Computed values

r2SCAN meta-GGA run on Pt3SrO6 [Immm] finished: formation energy = -1.06 eV/atom
r2SCAN meta-GGA run on Sn14Ni16Zr15Sb2 [Fmm2] finished: density ρ = 7.68 g/cc, decomposition energy (negative if stable) = 49 meV atom⁻¹, cohesive energy Ec = 5.17 eV/atom, total DOS at the Fermi energy = 0.46 per eV per atom
r2SCAN meta-GGA run on BiAlAgY4Ca [P4/mbm] finished: formation energy = -0.51 eV/atom
r2SCAN meta-GGA run on Hf5Tl2B8 [P-3m1] finished: density ρ = 12.12 g/cc, decomposition energy (negative if stable) = 53 meV atom⁻¹, cohesive energy Ec = 6.51 eV/atom, total DOS at the Fermi energy = 0.32 per eV per atom
r2SCAN meta-GGA run on TiMgO3 [P21/c] finished: G-modulus = 95 GPa, modulus of elasticity = 241 GPa
r2SCAN meta-GGA run on SnSc2MgN4 [I4/mmm], (100) facet finished: IP = 4.22 eV
r2SCAN meta-GGA run on BiAgO3 [Im-3] finished: density ρ = 8.58 g/cc, cohesive energy Ec = 3.42 eV/atom, total DOS at the Fermi energy = 0.391 per eV per atom [measured: BiAgO3 (ilmenite-type, R-3): density 8.18 g/cm³ (296 K, from unit cell, neutron powder diffraction)]
r2SCAN meta-GGA run on NaCuZnSiS4 [I-4], (312) surface (remark: perhaps lowered by a distortion) finished: specific surface energy = 0.50 J m⁻²
r2SCAN meta-GGA run on Co7Ti4Ge [P-3m1] finished: maximum magnetic moment on an individual atom = 1.63 μB, saturation magnetisation μ_0M_s = 0.00 T, magnitude of the spin polarization at the Fermi level = 0.00 %
r2SCAN meta-GGA run on 2H-TaNaS2 finished: G-modulus = 57 GPa, modulus of elasticity = 141 GPa
r2SCAN meta-GGA run on ZnCd2HgO4 [P1] finished: G-modulus = 20 GPa, modulus of elasticity = 56 GPa
r2SCAN meta-GGA run on Ti2KO2N [P63/mmc] finished: formation energy = -2.41 eV/atom
r2SCAN meta-GGA run on ScGdO3 [Pnma] finished: bulk modulus = 177 GPa
r2SCAN meta-GGA run on Zr3Sc5La2C2N8 [Cm] finished: formation energy = -1.69 eV/atom
r2SCAN meta-GGA run on Zr6In2P3S6 [C2/m], (001) facet finished: vacuum work function = 3.99 eV
r²SCAN+rVV10 run on ZnMg8Se9 [P3m1] finished: magnetic moment = 0.00 Bohr magnetons per atom
RPBE run on AuAgPt4 [P3m1], (0001) facet finished: ΔE_C (RPBE) = 3.57 eV, RPBE adsorption energy of CH3 = 0.69 eV, energy of adsorption of C minus that of CH3 using the Hammer–Hansen–Nørskov revised PBE (RPBE) functional = 2.87 eV
r2SCAN meta-GGA run on Lu2Sn2O7 [Fd-3m] finished: G-modulus = 105 GPa, modulus of elasticity = 266 GPa
HSE06 hybrid DFT run on InAsS3 [Cmc21] finished: theoretical Eg (direct) = 2.08 eV, theoretical band-gap energy (incl. SOC) = 1.47 eV
r2SCAN meta-GGA run on GaAsSe [P3m1] finished: G-modulus = 14 GPa, modulus of elasticity = 34 GPa
the study of adsorption in HSE06+D4 (starting from r²SCAN's structures) run on InZn2AgS4 [Pc], (010) facet finished: oxygen adsorption energy E_ads at the HSE06-D4 level = 2.38 eV, sulfur adsorption energy E_ads at the HSE06-D4 level = 0.82 eV, HSE06-D4 adsorption energy of O relative to that of S = 1.56 eV
r2SCAN meta-GGA run on TiHgO3 [C2/c] finished: formation energy = -2.10 eV/atom
r²SCAN+rVV10 run on TlW6Ta13 [P4/nmm] finished: mean specific surface energy of the Wulff polyhedron = 1.20 J m⁻², fractional area of the dominant set of symmetry-equivalent faces on the Wulff polyhedron = 73 %, equilibrium crystal shape (ECS) flatness = 5.2, elongation of the equilibrium morphology = 1, sphericity (Wulff construction) = 0.60, E_f of a 5 nm nanoparticle = 0.244 eV/atom
r2SCAN meta-GGA run on AlZrSi [Cmcm], (010) facet finished: specific surface energy = 1.23 J m⁻²